Calculated properties

monoclinic HfO₂(001) after amination, with bridging NH₂ (3.8 per nm²) and bridging OH (3.8 per nm²), recoil ejection of H from the surface, single trajectory, H bonded to 1 surface O atom and 1.39 Å lower than the highest atom, given 6.002 eV of kinetic energy along the outward normal, 1.06 nm² supercell, T = 0 K by r²SCAN molecular dynamics => normal component of the H kinetic energy after 1.63 fs 4.90 eV, normal component of the H kinetic energy after 3.59 fs 2.55 eV, normal component of the H kinetic energy after 6.4 fs 0.75 eV, normal component of the H kinetic energy after 13.51 fs 0.14 eV, normal component of the H kinetic energy after 23.12 fs 0.15 eV, normal component of the H kinetic energy after 32.08 fs 0.18 eV